First-principles data

crystal  symmetry  case  method  remark  result  lab value
O16Pt4S3Se  Imm2, No. 44  -  r²SCAN  -  formation energy per atom -0.6 eV atom⁻¹  -
CaMg8Rh4  I4/mmm, No. 139  -  PBEsol+SOC  doubtful: the average over energy may be far from the value at the Fermi level itself, and can even change the other way  near-Fermi-level density of states (DOS, window half-width ≈ 0.4 eV) 0.523 states/eV per atom  -
La2O3  R-3c, No. 167  S dopant on an O site, 1 in 18  PBEsol  -  theoretical width of the largest electronic gap close to EF 3.575 eV; theoretical HOMO-LUMO gap 3.575 eV  undoped La2O3 (P-3m1): band gap 6.0 eV (approximate)
HgMg2S2Se  Cm, No. 8  -  PET-OMAD-S (machine-learned potential)  -  G_VRH 15.35 GPa; isotropic Young's modulus in the Voigt–Reuss–Hill (VRH) scheme 41.99 GPa; Poisson's ratio (Voigt–Reuss–Hill average) 0.367; aggregate compressional wave velocity VP 4.069 km/s; shear sound speed (polycrystalline) 1.863 km/s; θD from the mean sound velocity 215.1 K  -
Au5LaY4  P4/mmm, No. 123  -  PET-OMat-S (machine-learned potential)  -  G_VRH 25.15 GPa; isotropic Young's modulus in the Voigt–Reuss–Hill (VRH) scheme 68.16 GPa; elastic stiffness constant C11 109.5 GPa; elastic stiffness constant C12 61.74 GPa; elastic stiffness constant C13 62.98 GPa; elastic stiffness constant C33 111.8 GPa  -
Ag3Pd5  Amm2, No. 38  -  PBEsol  -  V/N 15 Å³/atom  -
TiPdGe  P-62m  Hf substituting for Ti, 16.7% Hf  PBEsol  -  near-Fermi-level density of states (DOS, window half-width ≈ 0.4 eV) 0.597 states/eV per atom  -
GeNiRuSi  P21, No. 4  (001) surface, 4.6 Å film  PBEsol  -  surface energy per unit area 1.9 J/m2  -
BiGeLiTe3  P3m1, No. 156  (11-20) surface, 6.4 Å film  vdW-DF3-opt2  doubtful: it includes the strain energy of another functional's geometry  surface energy per unit area 0.5 J/m2  -
BiO6Pb2Ru  P21/c, No. 14  (001) surface, 4.2 Å film  LDA  not the ground state  near-Fermi-level density of states (DOS, window half-width ≈ 0.2 eV) 0.598 states/eV per atom; largest atomic spin magnetic moment 0.000 Bohr magnetons  -
pyrochlore Ca2O7Sb2  -  neutral Sb monovacancy, 44-atom cell  LDA  -  total spin magnetic moment of the cell 5 Bohr magnetons; largest atomic spin magnetic moment 0.472 Bohr magnetons  -
PRhY  I41md, No. 109  -  SOGGA  -  near-Fermi-level density of states (DOS, window half-width ≈ 0.4 eV) 0.544 states/eV per atom  -
ordered Hf0.5Zr0.5S2  C2/c, No. 15  2D slab, 2 layers  r2SCAN+D3(BJ)  -  energy of cleavage 0.4 J/m2  -
NbPd14Sc  P4/mmm, No. 123  Pt dopant on a Pd site (site 2 of 5), 1 in 28  r²SCAN  -  near-Fermi-level density of states (DOS, window half-width ≈ 0.4 eV) 0.911 states/eV per atom  -
RuSe2  C2/m, No. 12  2D slab, 2 layers  r2SCAN+D3(BJ)  -  energy of cleavage 0.5 J/m2  -
Ga5P3As2  Imm2  -  r2SCAN+D4  -  theoretical minimum direct energy gap 1.612 eV  GaP0.6As0.4 (alloy, F-43m): smallest direct gap 2.16 eV (polycrystal, 1e+17 carriers per cm³, 300 K, electroreflectance)
CdO4Sn3  P21/m, No. 11  neutral O monovacancy (site 4 of 4), 32-atom cell, from the pure elements  optB86b-vdW  doubtful: it includes the strain energy of another functional's geometry  formation energy E_f 4.0 eV  -
Br4OsY4  C2/c, No. 15  Re dopant on an Os site, 1 in 4  vdW-DF2  doubtful  total spin magnetic moment of the cell 0.274 Bohr magnetons; largest atomic spin magnetic moment 0.017 Bohr magnetons  -
BaO4Y2  Fd-3m, No. 227  neutral Ba monovacancy, 28-atom cell, from the pure elements  r²SCAN  -  formation energy E_f 9.1 eV  -
AsMg2Ni3  P63/mmc, No. 194  Ag dopant on a Mg site, 1 in 12  HSE06  -  near-Fermi-level density of states (DOS, window half-width ≈ 0.4 eV) 0.376 states/eV per atom  -
Hf2IrAl3  P63/mmc  -  HSE06  -  near-Fermi-level density of states (DOS, window half-width ≈ 0.4 eV) 0.603 states/eV per atom  -
ordered Si0.5Ge0.5C  Cm, No. 8  -  PBEsol  -  ΔE_mix vs. P63mc SiC and P63mc GeC 6.131 meV per atom  -
Hf4Se10Sn  C2/m, No. 12  -  r2SCAN+D3(BJ)  -  theoretical width of the largest electronic gap close to EF 0.461 eV; theoretical HOMO-LUMO gap 0.461 eV  -
Al3Rh2  P-3m1, No. 164  -  PET-OMat-S (machine-learned potential)  -  V/N 16 Å³/atom  -